DFT results

* InGaZnO$_4$ in a low-density amorphous state at 5.53 g/cm³, H atom (of a hydroxyl; nearest O at 0.965 and 2.54 Å; its O has In at 2.19 Å (which has 6 O), In at 2.20 Å (6 O)) at interstitial H (charge +1; as a hydroxyl; nearest metals In at 2.7 Å, In at 2.7 Å, Ga at 2.9 Å, In at 3.6 Å and Ga at 4.0 Å): r2SCAN meta-GGA (remark: such values missed their lab check, which had only other elements; a learned potential made the glass) quadrupole coupling C_Q of ²H 0.307 MHz, field-gradient asymmetry η 0.04